Simulation summary

According to DFT-r2SCAN, a dilute P solute in Rh4Si5 [P21/m] (remark: it replaces Si) has an E_sol at the solubility limit of 0.47 eV and a volume difference relative to the pure host of -0.8 Å³ per solute atom.
According to r²SCAN+rVV10 with HSE06 band edges, carbon incorporated on the arsenic sublattice (C_As) in orthorhombic ordered InAs0.75P0.25 [Pmm2] (2g position, fractional coordinates 0, 0.25, 0.75, growth environment where the defect forms most readily) has a ΔHf (EF = E_VBM + Eg/2) of 2.52 eV.